r²SCAN run on TiNiIrGa (F-43m) finished: shortest Ni–Ga distance = 2.60 angstrom, shortest Ti–Ir distance = 2.60 angstrom, shortest Ti–Ni distance = 2.60 angstrom
r2SCAN+rVV10 run on C13H9Cl2NO3S (P-1) finished: shortest H–N distance = 1.02 angstrom, shortest C–H distance = 1.08 angstrom, shortest C–O distance = 1.21 angstrom, closest C–C contact distance = 1.38 angstrom, shortest O–S distance = 1.43 angstrom, shortest C–Cl distance = 1.73 angstrom
r2SCAN+U run on Co2IrO6 (P42/mnm) finished: shortest Co–O distance = 1.87 angstrom, shortest Ir–O distance = 1.89 angstrom
r²SCAN run on Mg3Pd4Ga7 (C2/m) finished: shortest Pd–Ga distance = 2.47 angstrom, shortest Mg–Pd distance = 2.61 angstrom
r²SCAN run on HfFeAs (P4/nmm) finished: shortest Fe–As distance = 2.52 angstrom, shortest Hf–As distance = 2.72 angstrom
r²SCAN run on Sc3Mn3Al7Si5 (P63/mmc) finished: shortest Mn–Si distance = 2.38 angstrom, shortest Mn–Al distance = 2.51 angstrom, shortest Sc–Si distance = 2.68 angstrom, closest Al–Al contact distance = 2.75 angstrom
r²SCAN run on Cr23C6-type Fe23B6 (Fm-3m) finished: shortest Fe–B distance = 2.11 angstrom, closest Fe–Fe contact distance = 2.36 angstrom
r2SCAN+rVV10 run on C13H14FNO2S2Si (P-1) finished: shortest H–C distance = 1.08 angstrom, closest C–C contact distance = 1.21 angstrom, shortest N–C distance = 1.30 angstrom, shortest C–F distance = 1.38 angstrom, shortest O–S distance = 1.44 angstrom, shortest C–S distance = 1.73 angstrom
r2SCAN+U run on SrCo2(PO4)2·2H2O (C2/m) finished: shortest H–O distance = 0.97 angstrom, shortest P–O distance = 1.52 angstrom, shortest Co–O distance = 2.08 angstrom, shortest Sr–O distance = 2.62 angstrom
r²SCAN run on BiRuF6 (R-3) finished: shortest Ru–F distance = 2.00 angstrom, shortest Bi–F distance = 2.28 angstrom
r2SCAN+rVV10 run on Hg2ReO5(OH) (Cm) finished: shortest O–H distance = 1.01 angstrom, shortest Re–O distance = 1.72 angstrom, shortest Hg–O distance = 2.03 angstrom
r2SCAN+rVV10 run on C10H11NOS (P-1) finished: shortest C–H distance = 1.08 angstrom, shortest C–O distance = 1.23 angstrom, shortest C–N distance = 1.35 angstrom, closest C–C contact distance = 1.37 angstrom, shortest C–S distance = 1.72 angstrom
r²SCAN run on TaIr2 (Cmmm) finished: shortest Ta–Ir distance = 2.70 angstrom
r²SCAN run on CaTiAs (P4/nmm) finished: shortest Ti–As distance = 2.74 angstrom, shortest Ca–As distance = 2.97 angstrom
r2SCAN+U run on LiYMo3O8 (P3m1) finished: shortest Li–O distance = 1.75 angstrom, shortest Mo–O distance = 2.01 angstrom, shortest Y–O distance = 2.31 angstrom
r²SCAN run on MgPdPt3 (P21/m) finished: closest Pt–Pt contact distance = 2.73 angstrom, shortest Mg–Pd distance = 2.74 angstrom, shortest Mg–Pt distance = 2.74 angstrom